First-principles data

[DFT-LDA] P21/c monoclinic phase of Hf0.25Zr0.75O2 with Ti dopants occupying 6.25% of cation sites, stress-free, one quasi-random Zr23Hf7Ti2O64 cell (remark: not checked against measurements): one third of the trace of the optical dielectric tensor = 5.36
[r2SCAN on HSE06 geometries] m-HfO2, Al-Y pair (Al_Hf–Y_Hf), charge -1, spin 1/2, about C1 symmetry, nucleus: Hf with 7 O at 2.07 to 2.21 Å, 3.17 Å from the atom with the most spin (remark: this charge is never the stable one; the isotropic part lacks core polarization): A_iso(¹⁷⁷Hf) = -9.11 MHz, ¹⁷⁷Hf dipolar HFC A_dip (A∥ = A_iso + 2A_dip) = -0.41 MHz
[r2SCAN + T-matrix and Boltzmann transport] wurtzite BeO, N interstitial, charge -1, no free-carrier scattering, 1e20 defects/cm³ (remark: this method missed its lab check on dopants that give free carriers; the defect's scattering is probably a little low): average phonon-defect scattering rate at 3 THz = 2.9 ns⁻¹, average phonon-defect scattering rate at 4 THz = 12 ns⁻¹, average phonon-defect scattering rate at 6 THz = 220 ns⁻¹, average phonon-defect scattering rate at 8 THz = 160 ns⁻¹, average phonon-defect scattering rate at 12 THz = 130 ns⁻¹, average phonon-defect scattering rate at 16 THz = 120 ns⁻¹
[r2SCAN molecular dynamics] BN [F-43m, no. 216], PKA on the B sublattice, bonded to 4 N, 184-atom cell at 0 K, kicked along [-1 -0.72 0.65], 11° from pointing at a bonded neighbour, on a line that passes 0.3 Å from the N atom 1.5 Å ahead, one trajectory after a recoil of 35.7 eV: potential energy increase ΔU with respect to the ideal lattice after 24.19 fs = 26.92 eV, potential energy increase ΔU with respect to the ideal lattice after 35.34 fs = 25.73 eV, potential energy increase ΔU with respect to the ideal lattice after 52.03 fs = 25.00 eV, potential energy increase ΔU with respect to the ideal lattice after 76.18 fs = 23.49 eV, potential energy increase ΔU with respect to the ideal lattice after 114.23 fs = 21.70 eV, potential energy increase ΔU with respect to the ideal lattice after 171.19 fs = 20.37 eV
[TASK] oxygen vacancy (V_O) in the vicinity of the β-Ga2O3(-201)/amorphous Al2O3 interface, 5.0 Å into the amorphous Al2O3 from interface 1 (remark: one site in one model; one charge is only metastable; a lower structure may be missing; the same calculation in HSE06 missed its lab check): (+2/+1) charge-state transition level above the valence-band edge of β-Ga2O3 = 4.81 eV, (+2/0) charge-state transition level above the valence-band edge of β-Ga2O3 = 4.26 eV
[ωB97M-V//r2SCAN+rVV10] pristine β-Ga2O3(010), reaction Ga* + 3 HCl(g) + 2 N2H4(g) → Ga vacancy holding 3 H + GaCl3(N2H4)2(g) at a top Ga atom (originally bonded to 3 O), 1.37 nm² cell (remark: not checked against measurements; the surface is metastable, as it has a lower form): overall reaction energy per removed atom = -6.25 eV
[HSE] oxygen interstitial near the heterointerface of an amorphous HfO2 film on amorphous In3GaZn2O8, 5.1 Å into the amorphous HfO2 from interface 1, bonded to 3 Hf + 1 O at charge +2, bonded to 3 Hf at charge -2 (remark: one site in one model; the defect moves or rebonds away from this site; a charge may be bound only by the small cell; this method missed its lab check): disproportionation energy U_eff for 2 D^q → D^(q+1) + D^(q−1), q = +1 = -0.17 eV, disproportionation energy U_eff for 2 D^q → D^(q+1) + D^(q−1), q = 0 = 1.73 eV
[optB88-vdW//rev-vdW-DF2] reaction SiH3SiH2* → SiH3* + SiH2* on Si-terminated IrSi(011) (axes b < a < c) precovered with 10.2 F per nm², 1.57 nm² cell (remark: the same calculation in rev-vdW-DF2 missed its lab check on clean surfaces' barriers; the surface itself rearranges; the layer rearranges into a lower form than its reference; an adsorbed state may be short-lived; the layer has a lower arrangement that the search missed; counts from the reactant's rearranged layer; the top may be too high, as its layer is in a higher form than the reactant's; the search may have missed a lower arrangement of the layer; may include a further rebuilding of the surface; the barrier may be far too high, as the top wasn't joined to the reactant; no saddle, as the path falls straight to the products): energy of the highest point on the proposed path relative to the adsorbed reactant = 1.55 eV
[GGA-PBEsol] (0001) face of beta-Si3N4 carrying 6.0 NH2 sites and 6.0 NH sites per nm², band of the N-H stretch of hydrogen-bonded NH bonded to two Si (one mode per cell) at the reacting site after the step N-H* + B2H6 → N-B2H5* + H2, 1.5 nm² cell (remark: such values missed their lab check in r2SCAN+rVV10; the product may have lower forms): wave number (harmonic) = 3071 cm-1
[r²SCAN] amorphous In-Ga-O with In:Ga = 1:5, Ga atom (bonded to 5 O at 1.90 to 1.98 Å), defect-free, quenched sample 5 (remark: such values missed their lab check; a learned potential made the glass): ⁷¹Ga C_Q = -12.1 MHz, asymmetry parameter of the nuclear quadrupole interaction = 0.61
[harmonic transition-state theory on r2SCAN+rVV10//rev-vdW-DF2] the reaction Ir(CH3C(O)CHC(CH2)O)(acac)2* → Ir(acac)2* + CH3C(O)CHC(CH2)O* on Ir(100), acac: acetylacetonate (remark: the same calculation in rev-vdW-DF2 missed its lab check on barriers; the barrier may be too low, as DFT didn't follow the whole path): lg(k_fwd/s⁻¹) at 200 °C = 6.6, lg(k_fwd/s⁻¹) at 300 °C = 8.1, lg(k_fwd/s⁻¹) at 400 °C = 9.1, log10 of the site-normalized backward rate constant in s⁻¹ at unit coverages, 300 °C = -4.0
[r²SCAN] cubic AsB [F-43m, no. 216], As-H pair (As_B–H_i), charge +1, C3v symmetry, local vibrational mode: the 2nd highest of 2, a bend or wag of H across its bond to As, 2-fold degenerate (remark: the cell may be too small): fractional contribution of the defect's hydrogen atom to the kinetic energy of the mode = 0.96
[PBEsol on rescaled r2SCAN geometries] Ru [P63/mmc, no. 194], pair of boron and hydrogen interstitials, 96-site supercell (remark: not checked against measurements; only an order of magnitude, with no vibrational entropy): log₁₀ K_pair at 100 °C (dilute-limit equilibrium ratio of pair concentration to the product of isolated-solute concentrations, all per host atom) = 0.6, log₁₀ K_pair at 400 °C (dilute-limit equilibrium ratio of pair concentration to the product of isolated-solute concentrations, all per host atom) = 0.5
[r²SCAN] amorphous In-Ga-Zn-O (In:Ga:Zn = 3:2:1), In atom (with a share of the trapped electrons; neighbours O at 2.13, 2.21, 2.41 and 2.52 Å; nearest metal In at 2.87 Å; 5.37 Å from the defect) at interstitial H (charge -1; as a hydroxyl; nearest metals Ga at 2.3 Å, Zn at 2.6 Å, In at 2.7 Å, Ga at 2.7 Å and Ga at 3.0 Å) (remark: a learned potential made the glass; it may ionize in a larger cell; metals trap two of the electrons, and in HSE06 such forms are almost never as stable as charge +1): excess s-electron population in the atomic sphere over that of the same atom in the absence of the defect = 0.15
[HSE06 (relaxed in HSE06) + transition-state theory with r2SCAN prefactors] interstitial H in amorphous In2O3 (in cells of 150 atoms), mean over sites (remark: a learned potential made the glass; not checked against measurements): log₁₀ Γ (Γ in s⁻¹), minimum-barrier O-to-O proton hop, charge +1, T = 100 °C = 3.8, log₁₀ Γ (Γ in s⁻¹), minimum-barrier O-to-O proton hop, charge +1, T = 250 °C = 6.4, log₁₀ Γ (Γ in s⁻¹), minimum-barrier O-to-O proton hop, charge +1, T = 400 °C = 7.8
[r²SCAN] Si adatom on MoSi2(112) (C11b phase, Si-terminated), top atoms shifted to the lowest form found in the cut's own cell (remark: not checked against measurements; may depend on the cell's size; this form of the face wouldn't be stable in equilibrium): ν0 across [11-1] from the Vineyard formula = 11 THz, TS imaginary frequency, magnitude, across [11-1] = 1.0 THz